Computed values

## Si3GeC4 in P3m1
r2SCAN+SOC results
remark: doubtful: it includes the strain energy of another functional's geometry
energy difference ΔE with respect to the Cm arrangement having 42% dissimilar-atom pairs: 4.688 meV/atom